Computed values

| Formula | Case | Method | Remark | Result |
|---|---|---|---|---|
| SiO2 on Si0.5Ge0.5(001) strained to Si | Si dangling bond (backed by two Si and one Ge, a model of the Pb1 centre) near the interface, 1.0 Å into the Si0.5Ge0.5 from interface 1, total charge 0, reaction: Si• + H2 → Si-H + H | HISS | one path at one site in one model; the same calculation in HSE06 missed its lab check | ΔE‡ (forward) 1.20 eV; reverse activation energy 0.17 eV; ΔE_rxn 1.03 eV |
| O vacancy near the interface of La-doped HfO2/SiO2 on Si(001) | 1.8 Å into the amorphous HfO2 from interface 2, the first interface of SiO2 with HfO2, total charge +1, reaction: H in the O vacancy → the vacancy + H on a nearby anion | r2SCAN | one path at one site in one model; not checked against measurements | ΔE‡ (forward) 3.15 eV |
| an O vacancy near the interface of Al2O3 on 4H-SiC(0001) | 0.8 Å into the amorphous Al2O3 from interface 1, the Si face, (0001), of 4H-SiC against Al2O3, total charge +1, reaction: H in the O vacancy → the vacancy + H on a nearby anion | r2SCAN | one path at one site in one model; not checked against measurements | ΔE‡ (forward) 2.59 eV |
| V_O near the a-Al2O3/a-InGa3Zn2O8 interface | 1.7 Å into the amorphous InGa3Zn2O8 from interface 2, total charge 0, reaction: the O vacancy + H2 → 2 H on its cations | HSE06 | one path at one site in one model; an end point may not be fully relaxed; not checked against measurements | ΔE‡ (forward) 1.19 eV; reverse activation energy 1.30 eV; ΔE_rxn -0.11 eV |
| intact Ge–Ge bond close to the GeO2/Ge(001) interface | 1.1 Å into the Ge from interface 1, total charge 0, reaction: Ge-Ge + H2 → Ge-H + H-Ge | HISS | one path at one site in one model; the reactants have a lower arrangement; not checked against measurements | ΔE‡ (forward) 2.44 eV; ΔE_rxn 0.59 eV |
| O vacancy in the near-interface region of SiO2 on strained Si0.75Ge0.25(001) (matched to Si) | 5.7 Å into the amorphous SiO2 from interface 1, total charge 0, reaction: Si-Si + H2 → Si-H + H-Si | HSE06 | one path at one site in one model; not checked against measurements | ΔE‡ (forward) 1.70 eV; reverse activation energy 3.54 eV; ΔE_rxn -1.84 eV |
| near-interface Si dangling bond backed by three N, Si3N4 on the polar faces of Al0.25Ga0.75N | 1.0 Å into the amorphous Si3N4 from interface 2, the N face, (000-1), of Al0.25Ga0.75N against Si3N4, total charge 0, reaction: Si-H → bare Si + H on a nearby anion | HSE06 | one path at one site in one model; a route with other bond changes is lower; not checked against measurements | ΔE‡ (forward) 2.89 eV; reverse activation energy 1.37 eV |
| threefold-coordinated Si atom bonded to two Si and one O, close to the interface of Hf0.5Zr0.5O2/SiO2 on Si(001) | 0.5 Å into the Si from interface 4, the lower (001) face of Si against SiO2, total charge 0, reaction: Si• + H2 → Si-H + H | LC-ωPBE | one path at one site in one model; the released atom ends up bonded, not free; the same calculation in HSE06 missed its lab check | ΔE‡ (forward) 0.94 eV; reverse activation energy 1.46 eV; ΔE_rxn -0.52 eV |